{"compound": "MoIr2", "space_group": "Cmcm", "system": "(010) surface, 14.3 Å film", "method": "r2SCAN+rVV10+SOC", "D(E) averaged from about 0.2 eV below to about 0.2 eV above EF [states/eV per atom]": 0.917}
{"compound": "Zr4RuAlC2", "space_group": "No. 187", "system": "(11-20)-oriented surface, t_film = 8.1 Å", "method": "LDA", "D(E) averaged from about 0.2 eV below to about 0.2 eV above EF [states/eV per atom]": 0.671}
{"compound": "CaMgNi2In4", "space_group": "No. 38", "system": "(010)-oriented surface, t_film = 6.3 Å", "method": "r²SCAN", "D(E) averaged from about 0.2 eV below to about 0.2 eV above EF [states/eV per atom]": 0.587}
{"compound": "TaNbPd", "space_group": "No. 129", "method": "WC", "D(E) averaged from about 0.2 eV below to about 0.2 eV above EF [states/eV per atom]": 0.770}
{"compound": "Rh3GeBi2", "space_group": "No. 36", "system": "(010)-oriented surface, t_film = 10.1 Å", "method": "GGA-PBEsol", "remark": "doubtful: the cell, or its vacuum, may be too small for this result", "D(E) averaged from about 0.2 eV below to about 0.2 eV above EF [states/eV per atom]": 0.542}
{"compound": "Ti3FeIr2", "space_group": "P4/mmm", "system": "(101) surface, 5.6 Å film", "method": "BLYP", "remark": "doubtful", "D(E) averaged from about 0.2 eV below to about 0.2 eV above EF [states/eV per atom]": 0.679}
{"compound": "Sc5Sb4Se", "space_group": "No. 71", "system": "(010)-oriented surface, t_film = 8.6 Å", "method": "GGA-PBEsol", "remark": "doubtful", "D(E) averaged from about 0.2 eV below to about 0.2 eV above EF [states/eV per atom]": 0.323}
{"compound": "Sc4NS", "space_group": "No. 12", "system": "(010)-oriented surface, t_film = 5.0 Å", "method": "BEEF-vdW", "D(E) averaged from about 0.2 eV below to about 0.2 eV above EF [states/eV per atom]": 1.282}
{"compound": "FeB2", "system": "(10-10) surface slab, slab thickness of about 10 Å", "method": "r2SCAN+SOC", "D(E) averaged from about 0.2 eV below to about 0.2 eV above EF [states/eV per atom]": 0.273, "largest atomic spin magnetic moment [μB]": 1.967, "largest single-atom μ_orb (magnitude) [μB]": 0.033}
{"compound": "Ta2NbO6", "space_group": "P42/mnm", "system": "(001) surface, 13.0 Å film", "method": "LDA", "D(E) averaged from about 0.2 eV below to about 0.2 eV above EF [states/eV per atom]": 0.501}
{"compound": "MgRuGa", "space_group": "No. 107", "system": "(110)-oriented surface, t_film = 9.0 Å", "method": "r²SCAN", "D(E) averaged from about 0.2 eV below to about 0.2 eV above EF [states/eV per atom]": 0.594}
{"compound": "Mg3La", "space_group": "P63/mmc", "system": "(0001) surface, 7.9 Å film", "method": "r²SCAN", "remark": "doubtful", "D(E) averaged from about 0.2 eV below to about 0.2 eV above EF [states/eV per atom]": 0.792}
{"compound": "KLiHgF6", "space_group": "No. 149", "method": "mBEEF", "D(E) averaged from about 0.2 eV below to about 0.2 eV above EF [states/eV per atom]": 1.133}
{"compound": "Ga4S3Te3", "space_group": "No. 8", "system": "freestanding sheet, thickness of 2 layers", "method": "mBEEF", "D(E) averaged from about 0.2 eV below to about 0.2 eV above EF [states/eV per atom]": 0.136}
{"compound": "PdAuSb2", "space_group": "P-3m1", "system": "(10-10) surface, 7.4 Å film", "method": "MS-B86bl", "D(E) averaged from about 0.2 eV below to about 0.2 eV above EF [states/eV per atom]": 0.512}
{"compound": "D019 Ti3In", "space_group": "P63/mmc", "method": "GGA-PBEsol", "D(E) averaged from about 0.2 eV below to about 0.2 eV above EF [states/eV per atom]": 0.941}
{"compound": "SrZn2Al2", "space_group": "I4/mmm", "system": "(100) surface, 4.2 Å film", "method": "TM", "remark": "doubtful", "D(E) averaged from about 0.2 eV below to about 0.2 eV above EF [states/eV per atom]": 0.717}
{"compound": "Sc2Ni6Si", "system": "(0001) surface slab, around 11 Å in thickness, indices relative to the ordered structure's axes, outermost Ni exchanged for Pt", "method": "GGA-PBEsol", "D(E) averaged from about 0.2 eV below to about 0.2 eV above EF [states/eV per atom]": 0.460}
{"compound": "Co3Zn", "space_group": "No. 123", "system": "(110)-oriented surface, t_film = 5.3 Å", "method": "SOGGA", "D(E) averaged from about 0.2 eV below to about 0.2 eV above EF [states/eV per atom]": 1.291, "largest atomic spin magnetic moment [μB]": 1.866}
{"compound": "YCu4Al2", "space_group": "No. 139", "system": "(101)-oriented surface, t_film = 7.9 Å", "method": "HISS", "remark": "doubtful", "D(E) averaged from about 0.2 eV below to about 0.2 eV above EF [states/eV per atom]": 0.275}
{"compound": "Nb4VC5", "system": "(110) surface slab, ~9 Å slab cut parallel to the {321} planes of the cubic parent structure", "method": "HSE", "D(E) averaged from about 0.2 eV below to about 0.2 eV above EF [states/eV per atom]": 0.268}
{"compound": "CoNi2Cu5", "space_group": "No. 160", "method": "GGA-PBEsol", "D(E) averaged from about 0.2 eV below to about 0.2 eV above EF [states/eV per atom]": 0.709, "spin polarization ratio near the Fermi energy [%]": -44.78, "Hill shear modulus [GPa]": 75.75, "E_Hill [GPa]": 200.8, "stiffness matrix element C11 [GPa]": 326.0, "stiffness matrix element C12 [GPa]": 141.6}
{"compound": "LaCoC", "space_group": "P21/c", "system": "(010) surface, 9.3 Å film", "method": "HSE12s+SOC", "D(E) averaged from about 0.2 eV below to about 0.2 eV above EF [states/eV per atom]": 0.233}
{"compound": "CrRu3", "space_group": "No. 194", "method": "MGGAC", "D(E) averaged from about 0.2 eV below to about 0.2 eV above EF [states/eV per atom]": 1.028}
{"compound": "WMoGe4", "space_group": "No. 123", "system": "(110)-oriented surface, t_film = 11.7 Å", "method": "r²SCAN", "D(E) averaged from about 0.2 eV below to about 0.2 eV above EF [states/eV per atom]": 0.579}
{"compound": "Ca2AgIn", "system": "(100) surface slab, t_film ≈ 10 Å, surface ∥ parent {110}_cubic, outermost Ca → La", "method": "HSE", "remark": "doubtful", "D(E) averaged from about 0.2 eV below to about 0.2 eV above EF [states/eV per atom]": 0.601}
{"compound": "HfAlC2", "space_group": "No. 123", "system": "(110)-oriented surface, t_film = 11.3 Å", "method": "GGA-PBEsol", "D(E) averaged from about 0.2 eV below to about 0.2 eV above EF [states/eV per atom]": 0.591}
{"compound": "FeCoPt4Ni2", "space_group": "No. 139", "method": "r²SCAN", "D(E) averaged from about 0.2 eV below to about 0.2 eV above EF [states/eV per atom]": 0.872, "spin polarization ratio near the Fermi energy [%]": -57.44, "largest atomic spin magnetic moment [μB]": 3.341}
{"compound": "Ir3Co", "space_group": "No. 166", "system": "(11-20)-oriented surface, t_film = 5.4 Å", "method": "r²SCAN", "D(E) averaged from about 0.2 eV below to about 0.2 eV above EF [states/eV per atom]": 1.238, "spin polarization ratio near the Fermi energy [%]": 4.15, "largest atomic spin magnetic moment [μB]": 2.152}
{"compound": "Au2Zn3", "space_group": "No. 43", "method": "mBEEF", "D(E) averaged from about 0.2 eV below to about 0.2 eV above EF [states/eV per atom]": 0.241}
{"compound": "TaRh", "space_group": "No. 123", "method": "LDA", "D(E) averaged from about 0.2 eV below to about 0.2 eV above EF [states/eV per atom]": 0.752, "average Fermi velocity [10⁵ m/s]": 6.211}
{"compound": "Ti3GeC", "space_group": "No. 63", "system": "(110)-oriented surface, t_film = 6.0 Å", "method": "GGA-PBEsol", "D(E) averaged from about 0.2 eV below to about 0.2 eV above EF [states/eV per atom]": 0.941}